O adsorbed on clean diamond C(100)-2×1 with unbuckled dimers, 15.8 atoms/nm², 1.01 nm² surface cell by HSE06//r2SCAN+rVV10 (remark: a rebuilt layer, which a real surface needn't reach; r2SCAN+rVV10 missed its lab check on level shifts; r2SCAN+rVV10's magnetism here may be an artefact) -> valence band maximum of the slab relative to vacuum -9.67 eV, conduction band edge position of the slab vs. vacuum -6.34 eV
Sc-substituted wurtzite AlN (33.3% cation-site substitution), ε = -2% (biaxial), (0001) film, Al32Sc16N48 SQS supercell, collective wurtzite-to-wurtzite inversion via the layered-hexagonal geometry by r2SCAN+rVV10 -> transition-state cell volume normalised by the number of cation sites 20.28 Å3, lattice parameter ratio c/a of the transition-state structure 1.434, calculated E_gap (at the transition state) 1.8 eV
wurtzite ZnO, point defect N_i, charge state +1, S = 1, approximately Cs symmetry by DD-PBE0 on HSE06 geometries (remark: such values missed their lab check; not corrected for spin contamination) -> spin-spin contribution to the zero-field splitting D 33294 MHz, absolute value of the rhombic ZFS parameter E (spin-spin part) 194 MHz
an intermediate of the gas-phase oxidative addition Ir(MeCp) + CH4 → IrH(MeCp)(CH3), triplet, with both the old and the new bonds by PBE0-D3(BJ)//ωB97X-D3(BJ) (remark: not checked against measurements; strong spin-orbit coupling is left out) -> H_rel (298 K, separated reactants as zero) -78.2 kJ/mol
Ni3Al (space group Pm-3m), B trapped at a vacancy of Al, B next to 8 Ni by DFT-r2SCAN (remark: not checked against measurements; run without spin, though r2SCAN would give the crystal moments) -> interstitial B–vacancy binding energy without zero-point correction (positive = attractive) 0.51 eV, interstitial B–vacancy binding energy including zero-point energy (positive = attractive) 0.58 eV
a 4-atom In cluster on W(110), unreacted with the surface by r2SCAN+rVV10 (remark: this method missed its lab check) -> energy of the heaped or upright form less the flat-lying form 1.15 eV
model structure 2 for Si3N4 capped with SiO2, N atom (bonded to 3 Si at 1.62 to 1.75 Å; 1.6 Å from the defect's centre; 6.2 Å into the amorphous Si3N4 from the interface) at a Si dangling bond (backed by three N) (charge +1; 6.4 Å into the amorphous Si3N4 from the interface) in a stack by r2SCAN ΔSCF on HSE06 geometries (remark: atoms' shifts narrowly missed their lab check; one small model of the interface) -> ΔEB(N 1s) referenced to the average line position inside the a-Si3N4 layer without the defect 0.93 eV
gas-phase reaction SiCl3(NEtMe) → SiHCl3 + MeN=CHMe by CCSD(T)//PBE0-D3(BJ) (remark: not checked against measurements) -> one-step enthalpic barrier at 298 K 291.4 kJ/mol
H loss from cyclo[C(CHCH)CCHCHCHCH]* to the surface, giving cyclo[C(CHCH)CCCHCHCH]* + H*, on Mo(321) by harmonic transition-state theory on optB88-vdW//rev-vdW-DF2 (remark: the same calculation in rev-vdW-DF2 missed its lab check on barriers) -> log10(k1/s⁻¹), forward step, T = 200 °C 12.1, log10(k1/s⁻¹), forward step, T = 300 °C 12.3, log10(k1/s⁻¹), forward step, T = 400 °C 12.5, lg(k_rev/s⁻¹) at 300 °C, site-normalised, unit coverages 2.9
the gas-phase ion-pair formation e⁻ + HfCl(OMe)2 → Hf(OMe)2⁺ + Cl⁻ + e⁻ by B2GP-PLYP-D3(BJ)//ωB97X-D3(BJ) (remark: not checked against measurements) -> minimum energy thermochemically required for the reaction at 0 K 7.72 eV
HfO2:Mg (3.12 cat%) in the monoclinic P21/c phase with compensating V_O on 1.56% of sites, lattice-matched to the polar phase's (111) plane under 0% biaxial strain, own minimum-energy orientation, cation disorder from a single Hf31MgO63 SQS by r2SCAN+rVV10 (remark: the monoclinic phase is strongly distorted) -> average Bader charge of Mg 1.77 e, average Bader charge of Hf 2.73 e, average Bader charge of O -1.37 e
Mg-substituted wurtzite ZnO (66.7% cation-site substitution), (0001) film, -1% biaxial strain, one Mg32Zn16O48 SQS, lowest-barrier unconstrained switching path found, 48 f.u. by HSE06 on r2SCAN+rVV10 geometries -> calculated E_gap (at the transition state) 4.2 eV
gas-phase dissociation Zn(CH2Ph)Cl⁻ → ZnCl⁻ + CH2Ph by ωB97M-V//ωB97X-D3(BJ) (remark: not checked against measurements) -> energy of dissociation at 0 K 1.01 eV
first transition state in the aqueous cleavage of the Si-Si bond of Si(BH3⁻)(SiH3)(OH)-SiH3 (a cluster model of silicon with boron) by HF2⁻, 3 further explicit waters, etchant at 1 mol/L, direct path with no adduct; at this point: Si-F forms and Si-Si breaks by B3LYP-D4/C-PCM (remark: continuum solvation is poor at so high a charge) -> r(Si–Si_leaving) 3.176 Å, absolute value of the imaginary frequency 74 cm-1, forming Si–F bond distance 1.743 Å, angle of the bond being formed to the leaving-group bond 170 °
shorted SrVO3(001)/PbTiO3(001)/SrVO3(001) MFM stack (tetragonal P4mm ferroelectric, SrO electrode termination), 17 cation planes thick, ending in TiO2, cubic perovskite SrVO3 strained to fit the film, abrupt single-domain model, planes counted from the interface that the polarization points away from by r2SCAN+rVV10 (remark: not checked against measurements) -> Bader charge averaged over the cations in cation plane 13 2.30 e, Bader charge averaged over the cations in cation plane 14 1.43 e, Bader charge averaged over the cations in cation plane 15 2.29 e, Bader charge averaged over the cations in cation plane 16 1.42 e, Bader charge averaged over the cations in cation plane 17 2.27 e
alpha-Al2O3 (space group No. 167), V_O–Ge_Al center, charge -2, spin 1/2, about C1 symmetry, nucleus: O with 4 Al at 1.86 to 1.96 Å, 3.0 Å from the atom with the most spin by PBEsol on HSE06 geometries -> Fermi contact hyperfine coupling a_iso of ¹⁷O -24.2 MHz, ¹⁷O dipolar hyperfine coupling T (A∥ = a_iso + 2T) -2.33 MHz, CQ(¹⁷O) 1.87 MHz, atomic spin population (Voronoi partitioning) 0.024 electrons
AlBrI(a) → AlI(a) + Br(a) on the Al-terminated (110) face of Al3Ta by harmonic transition-state theory on rev-vdW-DF2 (remark: this method missed its lab check on barriers) -> log10(k1/s⁻¹), forward step, T = 200 °C 7.8, log10(k1/s⁻¹), forward step, T = 300 °C 8.6, log10(k1/s⁻¹), forward step, T = 400 °C 9.2
Hf2Al3 (space group No. 43), r2SCAN-relaxed structure, c < a < b by HSE06 + Boltzmann transport with a constant mean free path (remark: the same calculation in r2SCAN missed its lab check) -> low-field Hall coefficient R0 for H ∥ a at T = 295 K 4.51 ×10⁻¹⁰ m³/C, low-field ordinary Hall constant at 295 K for a field applied along the b direction (positive if hole-like) 2.94 ×10⁻¹⁰ m³/C, low-field ordinary Hall coeff. (295 K, B ∥ c, n-type negative) 5.71 ×10⁻¹⁰ m³/C, ordinary Hall effect (OHE) coefficient averaged over orientations at 295 K (weak field, negative for electrons) 4.39 ×10⁻¹⁰ m³/C
the reaction CH3Cl* → CH3* + Cl* on Si-terminated PtSi(011) (axes b < a < c) by optB88-vdW//rev-vdW-DF2 (remark: the same calculation in rev-vdW-DF2 missed its lab check) -> activation energy from the adsorbed reactant 0.47 eV, transition-state energy referenced to the vapor-phase reactant 0.11 eV
4H-SiC, point defect Cr_i, ground-state configuration along the migration path by DFT-HSE06 (remark: the supercell may bias an open shell's anisotropy; a doubtful electronic state; not checked against measurements) -> algebraically smallest eigenvalue of Pij, the elastic dipole tensor, in the 0 charge state (positive if the crystal expands) 2.7 eV, P2 (q = 0), elastic dipole tensor eigenvalue with P1 ≤ P2 ≤ P3 (positive for expansion) 14.6 eV, highest principal component of the elastic dipole tensor, P_max (charge state 0, positive for expansion of the host) 14.6 eV
gas-phase dissociation (CH2SiCl2)2 → C2H3Cl4Si2 (SMILES Cl[Si]1(Cl)[CH][Si](Cl)(Cl)C1) + H, parent molecule: 1,1,3,3-tetrachloro-1,3-disilacyclobutane by ωB97M-V//ωB97X-D3(BJ) (remark: not checked against measurements) -> bond dissociation energy at 0 K 4.24 eV
Ge-N bond-breaking reaction in wet etching of an oxidized germanium nitride surface (modeled as the cluster Ge(OH)3-NHGe(OH)3) by aqueous HCl, associative route in 1 M pre-associated etchant with 3 extra explicit solvent waters by PBE0-D3(BJ)/SMD//B3LYP-D4 (remark: this method missed its lab check) -> Gibbs energy change ΔG for forming the prereaction complex from the separated reactants at 25 °C -15.6 kJ/mol, activation free energy from the separated reactants to the first transition state (Ge–Cl bond formation) at 25 °C 3.3 kJ/mol, G(adduct intermediate) − G(separated reactants) at 25 °C -21.2 kJ/mol, Gibbs free energy of TS2 (Ge–N bond cleavage) relative to the separated reactants at 25 °C 9.7 kJ/mol, Gibbs free energy of the product complex relative to the separated reactants at 25 °C -19.1 kJ/mol
2×2-reconstructed GaN(0001) surface with N adatoms and H coverage, reaction In(CH3)3(g) + H* → In(CH3)2* + CH4(g) (exchange with a surface group; the molecule's C atom bonds to the surface group's H atom, and the rest of the molecule stays on the surface) at a surface N adatom, 1.05 nm² surface cell by r2SCAN+rVV10 (remark: not checked against measurements) -> precursor-state adsorption energy before reaction (negative = bound) -0.93 eV, reaction energy from separated reactants to separated products -0.85 eV, reaction energy ΔE, separated reactants → adsorbed products (before desorption) -1.12 eV, E_des of the gaseous product 0.27 eV
Br⁻ production by DEA to gas-phase ZrOBr with ZrO as the neutral fragment by B2GP-PLYP-D3(BJ)//ωB97X-D3(BJ) (remark: not checked against measurements; a ground state's spin is unsure) -> minimum energy thermochemically required for the reaction at 0 K 1.01 eV
gas-phase dissociation Rh(hfac)(CO)2⁺ → Rh(hfac)(CO) + CO⁺, hfac: hexafluoroacetylacetonato by ωB97M-V//ωB97X-D3(BJ) (remark: not checked against measurements) -> energy of dissociation at 0 K 7.55 eV
amorphous In-Ga-Zn-O (In:Ga:Zn = 4:1:1), O atom (bonded to 3 In and 1 Zn; to 2 In and 1 Zn without the defect; 3.84 Å from the defect) at interstitial H (charge -1; as H on metal; nearest metals In at 1.8 Å, In at 2.5 Å, In at 2.9 Å, Zn at 3.3 Å and Zn at 3.5 Å) by LAK on r2SCAN geometries (remark: such values missed their lab check; a learned potential made the glass; usually not the lowest form at this charge; includes a lasting rearrangement of the glass) -> electric quadrupole coupling constant C_Q of the O-17 nucleus -2.74 MHz
rhombohedral perovskite LaAlO3, point defect N_O, lowest-energy configuration for each charge state by DD-r2SCAN (remark: rough, as the host's stress is far from linear; not checked against measurements) -> defect relaxation volume in charge state +3 at EF = E_VBM 13.5 Å3, defect relaxation volume in charge state +3 at EF = E_CBM 9.5 Å3, formation energy shift per percent of tensile biaxial (001) strain, q = +3, at EF = EV -336 meV/%, strain derivative of the defect formation energy for uniaxial stress along [100] (tensile strain positive), charge state +3, EF at the VBM, minimum over defect orientations -141 meV/%, max ∂E_form/∂ε for [100] uniaxial stress, tension positive, maximum taken over orientations, charge state q = +3, εF = VBM 1 meV/%
gaseous Rh(PF3)2, name: bis(trifluorophosphine)rhodium by binary-encounter-Bethe (BEB) theory on Hartree-Fock orbitals with an ωB97M-V threshold (remark: not checked against measurements; its ionization threshold is unsure; Hartree-Fock's electronic state may differ from DFT's) -> total electron-impact ionization cross section Q_ion(10 eV) 0.161 Å², total electron-impact ionization cross section Q_ion(12 eV) 0.613 Å², total electron-impact ionization cross section Q_ion(15 eV) 1.63 Å², total electron-impact ionization cross section Q_ion(20 eV) 3.48 Å², total electron-impact ionization cross section Q_ion(30 eV) 7.90 Å², total electron-impact ionization cross section Q_ion(50 eV) 12.7 Å²
amorphous Ga2O3, O atom (bonded to 3 Ga; 2.35 Å from the defect) at interstitial H (charge -1; as H on metal; nearest metals Ga at 1.7 Å, Ga at 1.8 Å, Ga at 2.6 Å, Ga at 3.2 Å and Ga at 3.4 Å) by HSE06 on r2SCAN geometries (remark: such values missed their lab check; a learned potential made the glass; usually not the lowest form at this charge) -> electric quadrupole coupling constant C_Q of the O-17 nucleus 5.78 MHz
clean NiAl(110) surface after uptake of 1.1 H atoms/nm², 0.92 nm² surface cell by r2SCAN+rVV10 -> N_broken (back bonds, per cell) 0.0
Ta(CH3)3Cl2 + SiH4 → Ta(SiH3)(CH3)3Cl + HCl (silylation, gas phase) by PW6B95-D3(BJ)//ωB97X-D3(BJ) (remark: not checked against measurements) -> enthalpy of the singlet transition state relative to the separated reactants at 298 K 181.1 kJ/mol
(0001)-oriented wurtzite AlN between short-circuited silicon-terminated CoSi2(001) electrodes, 8 cation planes thick, fluorite-type CoSi2 strained to fit the film, abrupt single-domain model, planes counted from the interface that the polarization points away from by r2SCAN+rVV10 (remark: not checked against measurements; an electrode reconstructed) -> out-of-plane polar offset Δz(cation–anion) at cation plane 7 0.61 Å, out-of-plane polar offset Δz(cation–anion) at cation plane 8 0.62 Å